At the PBEsol level, ScInGa₂O₆ [R3, #146] (R3 site ordering, fraction of unlike pairs = 50%) shows a relative energy vs. the R3 ordering with 54% heteroatomic pairs of -1.345 meV atom⁻¹.